Simulation summary

DFT (LDA) predicts that GaSi3 (#225) (remark: doubtful) has a density of electronic states g(E) within roughly 0.2 eV on either side of the Fermi level of 0.471 states/eV per atom and an avg. Fermi velocity vF of 12.63 10⁵ m/s.
DFT (PBE) predicts that LuGdIn2 (#225) (remark: doubtful) has a density of electronic states g(E) within roughly 0.2 eV on either side of the Fermi level of 0.703 states/eV per atom and a spin polarization near EF of -22.39 %.
DFT (PBEsol) gives ZrTi3Si3Ge (#6) (-4.5% biaxial strain in the (001) plane, other dimensions held) a density of electronic states g(E) within roughly 0.2 eV on either side of the Fermi level of 0.330 states/eV per atom and an avg. in-plane stress (+ = tension) of -20.17 GPa.
DFT (LDA) gives hexagonal manganese telluride (-2% biaxial strain in the (0001) plane) (remark: doubtful) a density of electronic states g(E) within roughly 0.2 eV on either side of the Fermi level of 0.242 states/eV per atom.
DFT (LDA) gives ZnCo2Ge (#225) a density of electronic states g(E) within roughly 0.2 eV on either side of the Fermi level of 0.648 states/eV per atom, an avg. Fermi velocity vF of 2.667 10⁵ m/s and a maximum spin magnetic moment on a single atom of 0.000 μB.
DFT (PBEsol) predicts that Mo3Ru3Co (#160) (+1.5% biaxial strain in the (0001) plane) has a density of electronic states g(E) within roughly 0.2 eV on either side of the Fermi level of 1.175 states/eV per atom, a spin polarization near EF of -13.06 %, a maximum spin magnetic moment on a single atom of 0.876 μB, an energy relative to the unstrained structure of 10.56 meV/atom and an avg. in-plane stress (+ = tension) of 7.691 GPa.
DFT (PBE) gives ZrTaNb2N4 (Pmm2) (-3% biaxial strain in the (001) plane, other dimensions held) a density of electronic states g(E) within roughly 0.2 eV on either side of the Fermi level of 0.313 states/eV per atom.
PBE+SOC gives CuSn (#166) a density of electronic states g(E) within roughly 0.2 eV on either side of the Fermi level of 0.352 states/eV per atom and an avg. Fermi velocity vF of 11.89 10⁵ m/s.
DFT (LDA) predicts that SrPbCuO3 (Imm2) has a density of electronic states g(E) within roughly 0.2 eV on either side of the Fermi level of 0.124 states/eV per atom.
DFT (r2SCAN) gives InBBi2 (#160) (remark: doubtful) a density of electronic states g(E) within roughly 0.2 eV on either side of the Fermi level of 0.491 states/eV per atom.
PBE+D3(BJ) predicts that NbMoSSe3 (#156) has a density of electronic states g(E) within roughly 0.2 eV on either side of the Fermi level of 0.464 states/eV per atom, a direction-averaged Drude plasma frequency of 2.011 eV, an intraband plasma frequency ωp (E ∥ ab) of 2.399 eV, a c-axis Drude plasma frequency of 0.788 eV, a directionally averaged resistivity–mean free path product of 31.02 10⁻¹⁶ Ω m² and an in-plane ρ0 × λ (⊥ c) of 21.68 10⁻¹⁶ Ω m².
DFT (LDA) gives SrAu5 (P6/mmm) a density of electronic states g(E) within roughly 0.2 eV on either side of the Fermi level of 0.312 states/eV per atom.